Simulation summary

compound, system, theory, remark, "log10 of the equilibrium fractional coverage by the intact molecule, ignoring reactions (250 °C)"
"amorphous SiO2 with a methylated surface, used as a model of SiOCH, having 2.8 Si-CH3 and 1.4 OH per square nanometer", "bis(ethylcyclopentadienyl)ruthenium adsorbed on a full inhibitor layer of (diethylamino)trimethylsilane (bound by SiMe3(NEt2) + H* → SiC3H9* + C4H11N; 0.7 per nm²), surface cell area 1.45 nm², p = 10 Pa", transition-state theory on ωB97M-V//r2SCAN+rVV10, not checked against measurements; one patch of a glass that a learned potential made; the slab may have a lower form; with estimated vibrations, -6.8